Relaxed structures from a DFT study of the aqueous oxidation of the Ge-H bond of Ge(SiH3)2(OH)-H (a cluster model of SiGe) by HO2⁻; 3 further explicit waters

They can include metastable forms and fragments. Learned potentials proposed many of the starting structures.

The reactants' complex (1 Ge, 15 H, 6 O and 2 Si atoms, charge -1, singlet), relaxed in B3LYP-D4 in a continuum of water:
24
pbc="F F F"
O -0.071 -0.614 -1.434
Ge 0.517 -1.436 0.101
Si 0.537 -3.79 -0.364
Si 2.676 -0.517 0.602
H -0.513 -1.094 1.202
O -2.001 1.583 1.15
O -2.976 2.678 1.201
O 1.066 1.897 -1.704
O -2.579 0.308 -0.999
O 0.232 2.829 0.777
H -1.014 -0.314 -1.321
H 1.457 -4.069 -1.498
H 1.003 -4.546 0.828
H -0.827 -4.254 -0.73
H 3.352 -1.405 1.584
H 2.566 0.845 1.183
H 3.497 -0.46 -0.634
H -3.471 2.484 2.014
H 0.795 2.27 -0.832
H 0.688 0.986 -1.685
H -2.78 0.973 -1.674
H -2.369 0.843 -0.143
H -0.644 2.327 0.949
H 0.857 2.476 1.426
